Q: What does r2SCAN give for Cs₂O₂Pt in Immm (no spin)?
A: The volume is 20.6 Å³ per atom.

Q: What does r2SCAN give for Mg2AsN3 in Cmc21?
A: The density is 3.83 g/cm³, the energy above competing phases is -139 meV/atom and the cohesive energy is 4.10 eV/atom.

Task: estimate the r²SCAN+rVV10 result for Li4Ba3Sb4 in Immm.
Answer: calculated band gap 0.00 eV

Q: What does r2SCAN give for H₄MgRb₂ in Pnma?
A: The electronic permittivity by r2SCAN is 2.68.

Task: estimate the r²SCAN+rVV10 result for FeGeMg in P4/nmm.
Answer: volume 15.9 Å³ per atom

Q: What does r²SCAN+rVV10 give for sulvanite Cu3NbTe4 in P-43m?
A: The density is 6.40 g/cm³, the energy above competing phases is -84 meV/atom and the cohesive energy is 3.98 eV/atom.

Task: estimate the r2SCAN result for fresnoite (Ba₂O₈Si₂Ti).
Answer: formation energy -3.29 eV per atom

Q: What does r2SCAN give for Hf2Re3Ir in P63/mmc?
A: The volume is 16.9 Å³ per atom.

Q: What does HSE06 give for rubidium hexafluoroniobate(V) in Fm-3m?
A: The volume is 26.6 Å³ per atom.

Task: estimate the r²SCAN+U+V (U and V by linear response) result for Rb2CoPdF6 in Fm-3m (element: Pd).
Answer: largest moment of an atom by r2SCAN+U+V 2.64 μB

Q: What does r²SCAN+U give for CrF₆LiV in P312?
A: The density is 3.68 g/cm³.

Q: What does r2SCAN give for SrGe2 in Imma?
A: The formation energy is -0.51 eV per atom.

Q: What does r2SCAN give for Be2(SO4)F2 in I-42m?
A: The formation energy is -2.47 eV per atom.

Task: estimate the rev-vdW-DF2 result for PtBr2 in C2/m.
Answer: density 7.23 g/cm³ and energy above competing phases 82 meV/atom
Experimentally, PtBr2 (phase not stated) has a density of 6.65 g/cm³ (298 K).

Q: What does r2SCAN give for CoIrBe2 in Fm-3m?
A: The magnetic moment is 0.00 μB per atom.

Q: What does r2SCAN give for LaCo2Pt3 in Pmma?
A: The formation energy is -0.59 eV per atom.

Task: estimate the r²SCAN+U result for spinel diiron nickel tetraoxide in Fd-3m.
Answer: volume 10.8 Å³ per atom

Task: estimate the r2SCAN result for AgNbRb₂S₄ in I-4.
Answer: formation energy -1.14 eV per atom

Task: estimate the HSE06 result for AgCl2 in P42/m.
Answer: magnetic moment 0.00 μB per atom

Q: What does PBE give for S₃Sb₂Ti₅ in R-3m?
A: The density is 5.54 g/cm³, the energy above competing phases is 101 meV/atom, the cohesive energy is 5.09 eV/atom and the states at Fermi level is 0.74 per eV per atom.

Q: What does r2SCAN give for Ni₅Sc in F-43m?
A: The density is 7.69 g/cm³, the energy above competing phases is 41 meV/atom, the cohesive energy is 4.78 eV/atom and the states at Fermi level is 1.06 per eV per atom.

Task: estimate the a fit to the RPA's screening (on r²SCAN's bands) result for Na2PoI6 in P-31m.
Answer: inverse range of the screening 1.09 Å⁻¹

Q: What does r²SCAN linear response, mean field give for CsMnSe₃Y in Cmcm?
A: The mean-field Néel temperature by linear response is 221 K.

Task: estimate the r²SCAN+U result for ferrous niobate in P1.
Answer: largest atomic moment 3.40 μB, magnetisation 0.00 T and lead of parallel spins over the best other order -2 meV per magnetic atom
In the lab, FeNb2O6 (Pbcn) shows an ordered moment of 3.87 μB (for Fe, 4.2 K).

Task: estimate the r2SCAN result for BeLuPt in P6₃/mmc.
Answer: bulk modulus 119 GPa

Task: estimate the PBE result for TaON in C2/m.
Answer: formation energy -1.90 eV per atom

Task: estimate the r2SCAN result for Heusler NbNi₂Sn.
Answer: shear modulus 47 GPa and Young's modulus 129 GPa

Q: What does r2SCAN give for HTi₂ in Pn-3m?
A: The volume is 12.6 Å³ per atom.

Q: What does r²SCAN+rVV10 give for tetragonal bismuth cobaltate in P4mm?
A: The formation energy is -1.31 eV per atom.

Task: estimate the derived from the RPA on formation and cohesion (on PBEsol's orbitals) result for GeLiRu in Cmcm.
Answer: formation energy per Li atom by the RPA -0.88 eV

Q: What does linear response in PBEsol give for LiMgPtSc in F-43m?
A: The electron-phonon coupling λ is 0.46.

Task: estimate the PBE result for Ti6CoGa2 in P-62m.
Answer: formation energy -0.37 eV per atom